Q: What does rev-vdW-DF2 give for an ordered monolayer of the carboxylic acid C12H25NO2 (R-COOH → RCOO* + ½ H2, R = 11-aminoundecyl) on (111) face of bare iridium (3.93 × 10¹⁴ molecules/cm², 1 per cell) (remark: this kind of calculation missed its lab check; such tilts were far too large)?
A: The off-normal tilt of the molecular chains is 46 degrees.

Task: estimate the rev-vdW-DF2 result for an ordered monolayer of the sulfonic acid C8H18O3S (R-SO3H → RSO3* + H*, R = octyl, H* on a surface anion) on uncovered (110) surface of TiO2 with the rutile structure (2.61 × 10¹⁴ molecules/cm², 1 per cell) (remark: this kind of calculation missed its lab check; sensitive to the slab's thickness; such tilts were far too large).
Answer: off-normal tilt of the molecular chains 61 degrees